Simulation summary

PbZn3SSe3 (Pmm2)
functional: GGA-PBEsol
ω$_{max}$(Γ) of the simulation cell: 285.2 cm⁻¹

GdCrO4 (I41/amd), (110) surface, 7.6 Å film
functional: HSE12s
magnetic moment per atom: 1.33 μB/atom

ScZr2Zn3 (P4/mmm)
functional: GGA-PBEsol
frequency of the lowest Γ-point optical mode (negative values denote imaginary frequencies): 93.04 cm⁻¹

orthorhombic NbSiC$_2$ (#31), neutral vacant Nb site (Vac$_\text{Nb}$), 32-atom cell, μ$_i$ = μ$_i$(pure element)
functional: GGA-PBEsol
formation energy E$_f$: 2.95 eV

hexagonal Sn$_2$Ga$_3$RhY$_3$ (#189), (10$\bar{1}$0) face, 18.6-Å-thick slab
functional: r2SCAN+SOC
D(E) averaged from about 0.2 eV below to about 0.2 eV above E$_F$: 0.344 states/eV per atom

cubic Mn$_4$TiSc (#216), neutral Ti antisite on the Sc site (Ti$_\text{Sc}$), 24-atom simulation cell
functional: GGA-PBEsol
D(E) averaged from about 0.4 eV below to about 0.4 eV above E$_F$: 1.225 states/eV per atom
spin polarisation near the Fermi level: 19.27 %
net magnetic moment of the simulation cell (spin only): 6.93 Bohr magnetons
maximum site-projected spin moment: 0.509 Bohr magnetons

tetragonal GaPtLaN (#129), neutral vacant Pt site (Vac$_\text{Pt}$), 32-atom cell, μ$_i$ = μ$_i$(pure element)
functional: HSE
remark: doubtful: it includes the strain energy of another functional's geometry
formation energy E$_f$: 2.60 eV

tetragonal Co$_3$Ti$_2$Y (#123), (110) face, 8.4-Å-thick slab
functional: GGA-PBEsol
E$_{vac}$ − E$_F$: 3.71 eV